First-principles data

compound	case	functional	remark	result
isolated neutral He–Ga diatomic system	lowest electronic state found, classical scattering by the repulsive part of the potential, by centre-of-mass energy	scalar-relativistic Hartree-Fock	not checked against measurements	momentum-transfer cross section at 100 eV 1.32 Å²; momentum-transfer cross section at 300 eV 0.609 Å²; momentum-transfer cross section at 1000 eV 0.234 Å²; momentum-transfer cross section at 3000 eV 0.0850 Å²
OH-terminated MgO(111) with a bridging OH density of 13.1 nm⁻²	surface O atom (bonded to 2 H; accepting 2 H bonds from O, donating an H bond to F; 2.3 Å above the adsorbate-free surface's top heavy atom) beside reacted HF (split into F (on Mg) and H2O (with OH from the slab, with no bond to the surface)), coverage 1.09 per nm²	r2SCAN on r2SCAN+rVV10 geometries	other products may be lower	atoms-in-molecules (AIM) charge on O in the ground state -1.28 e; O Bader charge (core-hole state, incl. hole charge) -0.81 e